DFT results

| Formula | Case | Method | Remark | Result |
|---|---|---|---|---|
| amorphous phase of In-Ga-Zn-O with 1:4:1 cation stoichiometry | H atom (neighbours Zn at 1.75 Å (which has 5 O), Ga at 2.13 Å (4 O); nearest O at 2.22 and 2.32 Å) with the most spin in its sphere at interstitial H (charge 0; as H on metal; nearest metals Zn at 1.7 Å, Ga at 2.1 Å, Ga at 2.6 Å, Ga at 2.7 Å and Ga at 3.1 Å) | r2SCAN | a learned potential made the glass; this form is never the stable one in HSE06 | site-projected s spin magnetisation (PAW sphere) 0.260 electrons |
| amorphous oxide of In and Zn in the atomic ratio 1:1 | In atom (neighbours O at 2.15, 2.21, 2.30 and 2.31 Å; nearest metal Zn at 3.13 Å; 2.02 Å from the defect) with the most spin in its sphere at an O vacancy (charge +1; the missing O was bonded to 2 In and 1 Zn; nearest metals In at 2.0 Å, Zn at 2.1 Å, In at 2.3 Å, In at 3.1 Å and Zn at 3.8 Å) | r2SCAN | a learned potential made the glass; it may ionize in a larger cell; this form is never the stable one in HSE06 | site-projected s spin magnetisation (PAW sphere) 0.158 electrons; p-orbital spin population in the atom's PAW sphere 0.078 electrons; atomic d spin population ρd within the PAW radius 0.001 electrons |
| InGaZnO4 in the amorphous phase | O atom (neighbours Ga at 1.81 Å (which has 3 O), Zn at 1.99 Å (4 O), In at 2.16 Å (6 O); 1.86 Å from the defect) at an O vacancy (charge +1; the missing O was bonded to 2 Ga and 1 Zn; nearest metals Ga at 1.7 Å, Ga at 1.8 Å, Zn at 2.0 Å, In at 3.7 Å and Zn at 3.8 Å) | r2SCAN | a learned potential made the glass; this form is never the stable one in HSE06 | site-projected s spin magnetisation (PAW sphere) 0.012 electrons; p-orbital spin population in the atom's PAW sphere 0.080 electrons |
| amorphous phase of In-Ga-Zn-O with 5:1:6 cation stoichiometry | O atom (neighbours Zn at 1.90 Å (which has 4 O), In at 2.05 Å (5 O), In at 2.14 Å (6 O); 2.43 Å from the defect) at an O vacancy holding two H (charge +1; as two H on metals; the missing O was bonded to 2 In and 1 Ga; nearest metals Ga at 1.7 Å, In at 2.1 Å, Zn at 3.1 Å, In at 3.3 Å and Zn at 3.3 Å) | r2SCAN | a learned potential made the glass; the structure isn't a minimum in HSE06; this form is never the stable one in HSE06 | site-projected s spin magnetisation (PAW sphere) 0.005 electrons; p-orbital spin population in the atom's PAW sphere 0.128 electrons |